First-principles data

CuAu-I ordered InGaAs2 [P-4m2], Si on In's site next to Zn on Ga's site, In and Ga in alternate (001) planes (the real alloy is mostly random), charge 0, C1 symmetry by PBEsol at r2SCAN's lattice → average distance between the defect Si and its 4 neighbouring As atoms in a supercell of 64 lattice sites sampled at a single k-point 2.424 Å